Simulation summary

FeScGe (I4/mmm, tetragonal) by r2SCAN -> elastic constant C11 162 GPa, elastic constant C12 101 GPa, elastic constant C13 59.3 GPa, elastic constant C33 184 GPa, elastic constant C44 65.1 GPa, elastic constant C66 119 GPa